An O atom (neighbours Zn at 1.90 Å (which has 3 O), Ga at 1.96 Å (5 O), In at 2.23 Å (5 O), In at 2.49 Å (5 O); 3.26 Å from the defect) at an O vacancy (charge +2; the missing O was bonded to 1 Ga and 2 Zn; nearest metals Zn at 2.1 Å, Zn at 3.1 Å, Zn at 3.3 Å, Zn at 3.4 Å and In at 3.4 Å) in InGaZnO₄ in a low-density amorphous state at 5.24 g/cm³ was studied in r²SCAN with a full core hole (remark: such values missed their lab check; a learned potential made the glass; includes a lasting rearrangement of the glass), where its defect-induced shift of the same atom's O K-edge onset equals -0.35 eV and its O K-edge XAS spectral centroid relative to that of the same atom in the absence of the defect equals -0.08 eV.